Within HSE06, Ru2Si (space group Pnma) (remark: doubtful: it includes the strain energy of another functional's geometry) is found to have a heat of formation of -0.51 eV atom⁻¹.

The (0 1 0) surface of CaAgGe2 (space group P21/m) (6.4 Å thick film) was studied in vdW-DF2, where its D(E) averaged from about 0.2 eV below to about 0.2 eV above E_F equals 0.352 states/eV per atom.

Within PBEsol, the (1 1 0) surface of YScAgCu (space group F-43m) (4.8 Å thick film) is found to have a calculated bandgap of 0.00 eV.

Within HSE06, Fe at the Pt position (next to 12 Pt) in Pt7Cu (space group Fm-3m) (site fraction 1/28) (remark: doubtful) is found to have a total magnetic moment per cell of 10.33 μ_B.

Within GAM, BeZn4S5 (space group R3m) is found to have a harmonic mean of the directional hole effective masses of 0.512 m0.

The (11-20) surface of La2BiTe (space group R-3m) (9.2 Å film) was studied in MVS, where its electron work function equals 3.01 eV.

Within r2SCAN, the (1 0 1) surface of ordered W1.5Mo0.5Cr (space group P4/mmm) (5.8 Å thick film) is found to have an electron work function of 4.22 eV.

Ca2ZnO3 (space group Immm) was studied in PBEsol, where its calculated bandgap equals 2.86 eV.

In4Al2P3Sb2As (space group R3) was studied in PBEsol, where its average volume per atom equals 26.8 Å³ per atom.

Within HSE06, a neutral vacancy on the S sublattice (site 3 of 3) in TiSn3S4Te4 (space group Cm) (24 atoms per supercell, pure elements as reference) (remark: doubtful: it includes the strain energy of another functional's geometry) is found to have a formation energy of 0.03 eV.

Within HSE06, Lu substituting for Sc in Mg3Sc3Rh2 (space group P-62m) (1 in 9) is found to have a D(E) averaged from about 0.4 eV below to about 0.4 eV above E_F of 0.516 states/eV per atom.

Within r2SCAN, the (10-10) surface of BaCrS3 (space group P63/mmc) (5.7 Å thick film) is found to have a calculated bandgap of 0.00 eV.

Within PBEsol, V substituting for Ta in Cs2TaClBr5 (space group I4mm) (1 in 4) is found to have a D(E) averaged from about 0.4 eV below to about 0.4 eV above E_F of 0.504 states/eV per atom, a near-E_F spin polarization of 60.81 %, a total magnetic moment per cell of 4 μ_B and a maximum local spin moment of 1.919 μ_B.

TaCoNiSi3 (space group R3m) was studied in PBEsol, where its calculated bandgap equals 0.00 eV.

Ta2Ru3 (space group I4/mmm) was studied in PBEsol, where its average volume per atom equals 15.3 Å³ per atom.

The (1 1 0) surface of RuIr3 (space group P4/mmm) (7.6 Å thick film) was studied in r2SCAN, where its electron work function equals 5.48 eV.

The (0 0 1) surface of YNbSi (space group P4/nmm) (15.4 Å thick film) was studied in PBEsol, where its γ_surf equals 0.97 J m-2.

Ti2Cr2Al7Ga5 (space group I-42m) was studied in PBEsol (remark: doubtful), where its enthalpy of mixing ΔH_mix from the P4/mmm end members TiCrAl6 and TiCrGa6 equals -11.42 meV atom⁻¹.

Within HSEsol, the (10-10) surface of AuCuSn2 (space group P-3m1) (11.0 Å thick film) is found to have an electron work function of 4.48 eV.

Within HSE06, a neutral vacancy on the Gd sublattice in CaGd2O4 (space group Fd-3m) (28-atom supercell) is found to have a calculated largest E_g near the Fermi energy of 4.058 eV, a calculated occupied-unoccupied gap of 0.000 eV, a total magnetic moment per cell of 46 μ_B and a maximum local spin moment of 6.847 μ_B.

Within MACE-MPA-0 (machine-learned potential), the (1 1 0) surface of ZrAg4 (space group I4/m) (4.6 Å thick film) is found to have a γ_surf of 0.91 J m-2.

A neutral vacancy on the Cd sublattice (site 1 of 4) in Cd4Hg2S3Te3 (space group P1) (24-atom supercell) was studied in r2SCAN, where its average outward movement of the atoms coordinating the defect site equals -0.271 Å and its maximum host-atom displacement equals 0.383 Å.

Within LDA, Ti3Ni3GeSi2 (space group P-62m) (remark: doubtful: it includes the strain energy of another functional's geometry) is found to have a heat of formation of -0.78 eV atom⁻¹.

A neutral Cu interstitial in CaMg2S3 (space group P-3m1) (24-atom supercell) was studied in PBEsol+U (remark: doubtful), where its total magnetic moment per cell equals 0.003 μ_B and its maximum local spin moment equals 0.000 μ_B.